According to transition-state theory on HSE06-D3(BJ)//r2SCAN+rVV10, the reaction MoF6 → MoF5* + F* (with one of the surface's O pulled off it and onto the Mo in the product's settled form) on amorphous HfO2 with 6.7 OH per nm² (1.19 nm² cell, gas at 10 Pa) (remark: r2SCAN+rVV10 missed its lab check on sticking probabilities; a higher saddle may lie on the way; one patch of a glass that a learned potential made; other bonds change too) has a log10 of the reverse rate constant in s⁻¹ (250 °C) of -0.7 and a log10 of the reaction probability per collision (250 °C) of 0.0. According to transition-state theory on ωB97M-V//r2SCAN+rVV10, the reaction Ru(dmbd)(CO)3 → Ru(dmbd)(CO)2* + CO (Ru(dmbd)(CO)3 = tricarbonyl(2,3-dimethylbutadiene)ruthenium) at a full inhibitor layer of (dimethylamino)trimethylsilane (bound by SiMe3(NMe2) + H* → SiC3H9* + C2H7N; 0.7 per nm²) on model SiOCH: methylated a-SiO2, 2.8 Si-CH3 nm⁻², 1.4 OH nm⁻² (1.45 nm² cell, gas at 10 Pa) (remark: not checked against measurements; a product has no bond to the surface, and might desorb; from a constrained structure, not a true saddle; one patch of a glass that a learned potential made; the slab may have a lower form; with estimated vibrations) has a log10 of the reverse rate constant in s⁻¹ (250 °C) of 9.2. According to transition-state theory on r2SCAN+rVV10, the reaction AlEt3 → AlEt2* + Et* (AlEt3 = triethylaluminium) at a full inhibitor layer of (dimethylamino)trimethylsilane (bound by SiMe3(NMe2) → SiC5H14N* + ½ H2; 1.9 per nm²), less one molecule per cell, on bare ruthenium(0001) (1.57 nm² cell, gas at 10 Pa) (remark: not checked against measurements; other bonds change too; with estimated vibrations) has a log10 of the reverse rate constant in s⁻¹ (250 °C) of 9.1. At the transition-state theory on HSE06-D3(BJ)//r2SCAN+rVV10 level, the reaction OctPO3H2 → C8H18O3P* + H* (by O-H scission; OctPO3H2 = octylphosphonic acid) on amorphous Al2O3 with 7.2 OH per nm² (2.22 nm² cell, gas at 10 Pa) (remark: r2SCAN+rVV10 missed its lab check on sticking probabilities; one patch of a glass that a learned potential made; other bonds change too; the slab has a lower form) shows a log10 of the reverse rate constant in s⁻¹ (250 °C) of 7.8. At the transition-state theory on optB88-vdW//r2SCAN+rVV10 level, the reaction Mo(cht)(CO)3 → Mo(cht)(CO)2* + CO* (Mo(cht)(CO)3 = tricarbonyl(cycloheptatriene)molybdenum) at a full inhibitor layer of 3-hexyne (bound by hexyne → C6H9* + ½ H2; 3.4 per nm²) on bare W(110) (1.48 nm² cell, gas at 10 Pa) (remark: not checked against measurements; a product has no bond to the surface, and might desorb; an unconfirmed saddle; with estimated vibrations) shows a log10 of the reverse rate constant in s⁻¹ (250 °C) of 11.6. At the transition-state theory on rev-vdW-DF2//r2SCAN+rVV10 level, the reaction HfCp(NMe2)3 → C11H22HfN3* + H* (by C-H scission; HfCp(NMe2)3 = (cyclopentadienyl)tris(dimethylamido)hafnium) at a full inhibitor layer of butyl(dimethylamino)dimethylsilane (bound by SiMe2(nBu)(NMe2) → SiC8H20N* + ½ H2; 1.3 per nm²) on bare copper(111) (1.48 nm² cell, gas at 10 Pa) (remark: not checked against measurements; a product has no bond to the surface, and might desorb; with estimated vibrations) shows a log10 of the reverse rate constant in s⁻¹ (250 °C) of 12.6. At the transition-state theory on r2SCAN+rVV10 level, the reaction [C6H5N]H* + Mo(NMe2)4 → [C6H5N]Mo(NMe2)3* + HNMe2 (Mo(NMe2)4 = tetrakis(dimethylamido)molybdenum) at a full inhibitor layer of aniline (bound by aniline → C6H6N* + ½ H2; 2.6 per nm²), less one molecule per cell, on bare Mo(110) (1.54 nm² cell, gas at 10 Pa) (remark: not checked against measurements; an unconfirmed saddle; with estimated vibrations) shows a log10 of the reverse rate constant in s⁻¹ (250 °C) of 10.1 and a log10 of the reaction probability per collision (250 °C) of -1.8. At the transition-state theory on optB88-vdW//r2SCAN+rVV10 level, the reaction N-H* + TiI4 → N-TiI3* + HI on a-Si3N4 surface bearing 4.3 NH2 groups and 4.3 NH groups per nm² (1.16 nm² cell, gas at 10 Pa) (remark: r2SCAN+rVV10 missed its lab check on sticking probabilities; its edge-sharing tetrahedra may be unusually reactive; one patch of a glass that a learned potential made; other bonds change too; the adsorbed by-product has given its proton to another atom; the slab has a lower form) shows a log10 of the reverse rate constant in s⁻¹ (250 °C) of 5.6. According to transition-state theory on rev-vdW-DF2//r2SCAN+rVV10, the reaction MoOF4 → MoOF3* + F* at a full inhibitor layer of butanethiol (bound by BuSH → C4H9S* + ½ H2; 5.6 per nm²) on bare TiN(100) (1.78 nm² cell, gas at 10 Pa) (remark: not checked against measurements; from a constrained structure, not a true saddle; other bonds change too; the inhibitors move aside, over an unknown barrier; the reference layer relaxed to a lower form; the top may be a constrained point on the way into the layer; with estimated vibrations) has a log10 of the reverse rate constant in s⁻¹ (400 °C) of -0.4 and a log10 of the reaction probability per collision (400 °C) of -12.2.